crystal, space group, case, theory, remark, result
In2O3 with an amorphous structure, -, "one H2O molecule, min.-energy site, 1 cell, d(center–nearest atom) = 2.22 Å in pristine glass, min. contact d(H···O) = 1.37 Å", r2SCAN+rVV10, "not checked against measurements; a learned potential made the glass; for the intact gas, which may also react with the glass", "solution energy E_sol (gas-phase reference, negative = bound) -1.14 eV; ZPE term in the dissolution energy 0.06 eV"
the gas-phase ligand exchange Mo((CH3)3CN)2Cl2 + SiH3N(CH3)2 → Mo((CH3)3CN)2(N(CH3)2)Cl + SiH3Cl, -, -, transition-state theory with Eckart tunneling on PW6B95-D3(BJ)//ωB97X-D3(BJ), not checked against measurements, log₁₀ of the rate coefficient in cm³ molecule⁻¹ s⁻¹ at 100 °C in the high-pressure limit -18.1; log₁₀ of the rate coefficient in cm³ molecule⁻¹ s⁻¹ at 200 °C in the high-pressure limit -17.7; log₁₀ of the rate coefficient in cm³ molecule⁻¹ s⁻¹ at 300 °C in the high-pressure limit -17.5; log₁₀ of the rate coefficient in cm³ molecule⁻¹ s⁻¹ at 400 °C in the high-pressure limit -17.3
3C-SiC, -, "Mn_Si center, 3C polytype, charge -1, spin 2, about Cs symmetry, nucleus: Mn with 4 C at 2.01 to 2.02 Å, part of the defect and with the most spin", DD-PBE0 on HSE06 geometries, not checked against measurements, CQ(⁵⁵Mn) 25.6 MHz
ordered Mg0.125Zn0.875Se, "F-43m, No. 216", "W_Zn center, atomically ordered alloy, substitution at the 4b Wyckoff site, 4 neighbouring Se atoms, average site–Se distance 2.47 Å", r2SCAN with HSE06 band edges, "spin-orbit coupling matters here, and is left out; less sure for a partly filled d or f shell; the host's gap may be too narrow", (+2/+1) thermodynamic transition level above the valence band edge 1.38 eV; (+2/+1) thermodynamic transition level below the conduction band edge 1.12 eV; (+1/0) thermodynamic transition level above the valence band edge 2.02 eV; (+1/0) thermodynamic transition level below the conduction band edge 0.48 eV
H-passivated Si(100)-2×1 surface made up of H–Si–Si–H dimers, -, "band of the bend of CH bonded to two C and Hf (mixed with the C-C stretch of CH bonded to two C and Hf; the highest in wavenumber of 6 such; one mode per cell) at the reacting site after the step Si-H* + Hf(MeCp)2Me(OMe) → Si-Hf(MeCp)2(OMe)* + CH4, in-plane cell area of 1.2 nm²", DFT-PBEsol, not checked against measurements; the product may have lower forms, out-of-plane IR intensity per cell 0.1 km/mol
the gas-phase dissociation Al(iPr)3 → Al(iPr)2 + iPr, -, -, CCSD(T)//ωB97X-D3(BJ), not checked against measurements, BDE(0 K) 3.06 eV
ordered Mg0.25Zn0.75Se, "P-43m, No. 215", "Re_Zn center, atomically ordered alloy", r2SCAN with HSE06 band edges, a further charge may be stable, q_min (lowest stable charge state) -1 e
C2H2/NiAl(100) (Al-terminated), -, -, r2SCAN+rVV10//rev-vdW-DF2, the same calculation in rev-vdW-DF2 missed its lab check, energy of adsorption (negative = exothermic) -3.21 eV; ΔEf [CH4(g)/H2(g) reference] 1.70 eV
interstitial O near the interface of HfO2 on Si(001), -, "0.7 Å into the Si from interface 1, the upper (001) face of Si against HfO2, bonded to 2 Hf + 1 Si at charge 0, bonded to 3 Hf at charge -2", hybrid DFT (HSE06), one site in one model; includes a wider rearrangement of the stack; its rebonding leaves an atom further out short of a bond; the defect moves or rebonds away from this site; not converged with the cell's size; its depth differs with its charge; this method missed its lab check, effective correlation energy U_eff at charge state -1 -2.22 eV
polar orthorhombic (Pca21) HfO2 with N on 3.12% of the anion sites and compensating vacancies on 1.56% of the O sites, -, "(111) film at 0% biaxial strain, Hf32O61N2 cell, lowest unconstrained path found for polarization reversal in 32 formula units", HSE06 on r2SCAN+rVV10 geometries, -, computed band gap (at the transition state) 4.85 eV
glassy Ga2O3, -, "O atom (of a hydroxyl; neighbours Ga at 1.87 Å (which has 4 O), Ga at 1.98 Å (5 O); H at 0.967 Å; 0.97 Å from the defect) at interstitial H (charge +1; as a hydroxyl; nearest metals Ga at 2.4 Å, Ga at 2.4 Å, Ga at 2.8 Å, Ga at 3.0 Å and Ga at 3.3 Å), 1 eV line broadening, absolute energy scale set by the measured peak of ZnO", LAK with a full core hole on r2SCAN geometries, not checked against measurements; a learned potential made the glass, "O K-edge σ_abs at peak 1 of 3 1.54 Mb; O K-edge XANES peak height (absolute cross section, 2nd of 3 peaks) 0.93 Mb; O K-edge absorption cross section at the 3rd of 3 peaks 0.73 Mb"
Ti2AlC, P63/mmc, "added Nb atom, having taken the site of one Ti, which it pushed off", DFT (r2SCAN), -, magnetic moment on the Nb atom 0 μB; relaxation volume 13.4 Å³; shortest Nb-C interatomic distance 2.16 Å
stibnite Sb2S3, Pnma, "Cd on Sb's site, on the 4c site with 6 S neighbours at a mean 2.84 Å, with the pure elements as reservoirs", rev-vdW-DF2 with HSE06 band edges, not checked against measurements, defect formation energy at mid-gap -0.20 eV; defect charge state q (EF at midgap) -1 e
outward migration of hydrogen at Ru(10-11), -, "10.6 atoms of H per nm² adsorbed (7 per cell), weakest-bound atom's move from its most favourable site 2.15–4.3 Å below the surface to its most favourable site at most 2.15 Å below, the others remaining on the surface, no tunnelling contribution", rev-vdW-DF2 + harmonic transition-state theory, not checked against measurements, decimal logarithm of the rate constant k in reciprocal seconds at 200 °C 3.7; decimal logarithm of the rate constant k in reciprocal seconds at 300 °C 5.4; decimal logarithm of the rate constant k in reciprocal seconds at 400 °C 6.5
amorphous In-Ga oxide (In:Ga = 1:1), -, "H atom (of a hydroxyl; nearest O at 0.973 and 2.25 Å; its O has Ga at 2.09 Å (which has 4 O), In at 2.40 Å (6 O), In at 2.40 Å (6 O)) at interstitial H (charge -1; as a hydroxyl; nearest metals Ga at 2.6 Å, In at 2.6 Å, In at 2.6 Å, Ga at 3.1 Å and In at 3.2 Å)", DFT (r2SCAN), "such values missed their lab check, which had only other elements; a learned potential made the glass; it may ionize in a larger cell; metals trap two of the electrons, and in HSE06 such forms are almost never as stable as charge +1; includes a lasting rearrangement of the glass", electric quadrupole coupling constant C_Q of the ²H nucleus 0.280 MHz; ηQ 0.03
"the second transition state in the aqueous cleavage of the Zn-O bond of Zn(OH)(H2O)2-OIn(OH)2(H2O) (a cluster model of an oxide of In, Ga, Zn or Sn, such as IGZO or ITO) by H2O2 (keeping its O-O bond)", -, "3 further explicit waters, etchant at 1 mol/L, a path on which the metal first binds the new group; at this point: H transfer", B3LYP-D4/C-PCM, -, Zn–O distance to the leaving group 2.052 Å; imaginary frequency (absolute value) 695 cm-1
gas-phase conversion of IrH(PF3)4 to IrCl(PF3)4 via protonolysis by HCl with release of H2, -, -, ωB97M-V//ωB97X-D3(BJ), this method missed its lab check on transition metals' reaction enthalpies, ΔHr(T = 298 K) 24.2 kJ/mol; reaction free energy ΔG at 100 °C and 1 bar 39.6 kJ/mol; reaction free energy ΔG at 200 °C and 1 bar 43.7 kJ/mol; reaction free energy ΔG at 300 °C and 1 bar 47.7 kJ/mol; reaction free energy ΔG at 400 °C and 1 bar 51.6 kJ/mol
α-cristobalite SiO2(101) with 4.9 single silanols per nm², -, "band of the bend of CH bonded to two C and Ir (the 2nd highest in wavenumber of 8 such; 2 modes per cell) at the reacting site after the step O-H* + Ir(EtCp)(cod) → O-Ir(cod)* + EtCpH (cod = 1,5-cyclooctadiene), 1.6 nm² cell", r2SCAN+rVV10, the product may have lower forms, assigned motion's contribution to the vibrational band 74 %
tetragonal P42/nmc HfO2 with Ce substituting 12.5% of the cations, -, "in-plane cell vectors of the polar phase's (001) plane scaled by -2% biaxial strain, own orientation of lowest energy, one special quasi-random Hf28Ce4O64 cell", DFT (LDA), "not checked against measurements; the tetragonal cell is distorted, and is tetragonal only on average; the cell is held, and may deform if free", ε∞ (mean) 5.55
oxidation of the Al–As bond in the AlAs cluster model Al(OH)2(H2O)-AsH2 by Br2 in aqueous solution, -, multistep oxidation in 1 M etchant with 3 extra explicit solvent waters, PBE0-D3(BJ)/SMD//B3LYP-D4, "this method missed its lab check; rough, as its top isn't a saddle; the metal has fewer neighbors than in many solids, so may react far more easily than its film; the metal may hold too few waters; ωB97M-V's barriers on metals are below measured ones", Gibbs energy of activation at 25 °C taken as the largest increase from the reactants or any preceding minimum 1.0 kJ/mol; log10 of the pseudo-first-order Eyring rate constant per bond in s⁻¹ at 25 °C and 1 mol/L etchant 12.6
Sn at the Σ11(113)[1-10] STGB in bcc Mo, -, "occupying Mo lattice sites, 3.04 solutes per nm²", r2SCAN + Landauer transport, this method missed its lab check on pure metals' clean boundaries; may not be converged, change in specific resistance relative to the clean grain boundary 0.142 fΩ m²; specific resistance 1.00 fΩ m²; average probability of electron reflection 54.9 %; Landauer–Büttiker conductance per unit area 0.5494 ×10¹⁵ S/m²
β-Si3N4, P63/m, "Mg on Si's site next to Si on N's site, charge 0, spin 1/2, on the N site with 3 Si at a mean 1.73 Å, about Cs symmetry, nucleus: N with 3 Si at 1.72 to 1.74 Å, 3.68 Å from the atom with the most spin, mean of 2 alike", r2SCAN on HSE06 geometries, in a test radical the isotropic part was over 25% off the all-electron value, ¹⁴N Fermi contact hyperfine constant 9.66 MHz; ¹⁴N anisotropic hyperfine constant b (A∥ = a + 2b) 1.06 MHz
Zr(MeCp)(CH3) adsorbed on Al-terminated D023-ZrAl3(110), -, -, rev-vdW-DF2, -, minimum adsorbate–surface Zr–Al distance 2.83 Å; minimum adsorbate–surface C–Al distance 2.16 Å; max. Zr-C bond length (adsorbate) 2.56 Å; max. C-C bond length (adsorbate) 1.50 Å
polar Pca2_1 Hf0.5Zr0.5O2(111) slab between the (0001) faces of two ruthenium electrodes shorted together, -, "6 cation planes thick, ordered alloy, hcp Ru strained to fit the film, abrupt single-domain model, polarization counted from cubic fluorite, with Mo in place of all the outermost cations and 1 O added for each outermost cation at its top interface, polarized toward the top interface, at the interface that the polarization points away from", r2SCAN+rVV10, not checked against measurements; the film became distorted at an interface, number of contacts per unit area between film O and electrode Ru atoms 11.0 per nm²; minimum O(film)–Ru(electrode) interatomic distance d_min 1.97 Å; average O(film)–Ru(electrode) contact distance 2.17 Å; number of contacts per unit area between film Zr and electrode Ru atoms 17.7 per nm²; minimum Zr(film)–Ru(electrode) interatomic distance d_min 2.98 Å; average Zr(film)–Ru(electrode) contact distance 3.46 Å
reaction Ta(NH3)Cp(CO)4* → TaCp(CO)4* + NH3* on N-terminated ε-TaN(10-11), -, -, optB88-vdW//rev-vdW-DF2, this method puts whole depositions too far uphill, ΔE of reaction with adsorbates at infinite separation -1.19 eV
"SiH4* → SiH3* + H* on F-precovered, Si-terminated Mo3Si(110) (17.7 F/nm²)", -, in-plane cell area 1.35 nm², optB88-vdW//rev-vdW-DF2, "not checked against measurements; the surface itself rearranges; it may split as it lands; the layer rearranges into a higher form than its reference, and a lower one may exist", ΔE of reaction with adsorbates at infinite separation 1.63 eV
ferroelectric Pca2_1 Hf0.5Zr0.5O2(001) film sandwiched between Ta-terminated TaN(111) electrodes under short-circuit conditions, -, "8 cation planes thick, ordered alloy, rock-salt TaN strained to fit the film, abrupt single-domain model, polarization counted from cubic fluorite, with 1/2 O removed and 1/2 N added for each outermost cation at its top interface, polarized away from the top interface, at the interface that the polarization points away from", r2SCAN+rVV10, not checked against measurements; an electrode reconstructed, number of contacts per unit area between film O and electrode Ta atoms 11.4 per nm²; minimum O(film)–Ta(electrode) interatomic distance d_min 2.12 Å; average O(film)–Ta(electrode) contact distance 2.17 Å; number of contacts per unit area between film N and electrode Ta atoms 11.4 per nm²; minimum N(film)–Ta(electrode) interatomic distance d_min 2.14 Å; average N(film)–Ta(electrode) contact distance 2.18 Å
rutile (TiO2), -, "Zn_Ti center, total spin moment of 0 μB in the 0 charge state and 1 μB in the -1 charge state, with a metastable structure in the -1 charge state", HISS, one charge is never the lowest (negative U); depends on the cell's size; such values missed their lab check, "Franck–Condon shift dFC in charge state 0, from the geometry of charge state -1 1.10 eV; Huang–Rhys S of the final charge state 0 after a vertical transition at the geometry of charge state -1 15; 1D effective phonon energy ħΩ, charge 0, 0/-1 CCD 69 meV; Franck–Condon shift dFC in charge state -1, from the geometry of charge state 0 0.98 eV; Huang–Rhys S of the final charge state -1 after a vertical transition at the geometry of charge state 0 14; 1D effective phonon energy ħΩ, charge -1, 0/-1 CCD 64 meV"
GaP, -, "Ga_i center, M_tot = 0 μ_B at q = +1, M_tot = 1 μ_B at q = 0", DFT (r2SCAN), one charge is never the lowest (negative U); such values missed their lab check, "Franck–Condon shift dFC in charge state +1, from the geometry of charge state 0 0.99 eV"
ordered Ga0.25Al0.75P, "P-43m, No. 215", "Co_Ga center, atomically ordered alloy", DD-RSH-CAM, this charge state isn't settled, "d_min(Co–P), q = +1 2.39 Å; Co off-site displacement, q = +1 0.01 Å; d_min(Co–P), q = 0 2.40 Å; Co off-site displacement, q = 0 0.01 Å; d_min(Co–P), q = -1 2.40 Å; Co off-site displacement, q = -1 0.00 Å"
monoclinic HfO2, P21/c, "Ca on Hf's site next to interstitial F, net spin 0 μB at charge -1 and 1 μB at charge -2", DD-r2SCAN, "the same atoms are lower as another defect; a lower electronic state was found; it has rearranged away from the named sites; one charge is never the lowest (negative U); the host also self-traps holes; such barriers missed their lab check, and real ones can be far lower", classical hole capture barrier at charge -2 from the configuration coordinate diagram 0.00 eV
the reaction Mo((CH3)3CN)2(CH3NCH2)(N(CH3)2)* → Mo((CH3)3CN)2(N(CH3)2)* + CH3NCH2* on Mo/Si-terminated tetragonal MoSi2(110), -, -, r2SCAN+rVV10//rev-vdW-DF2, "the same calculation in rev-vdW-DF2 missed its lab check; the barrier may be too low, as DFT didn't follow the whole path", "ETS − EIS, with the adsorbed reactant as initial state 0.39 eV"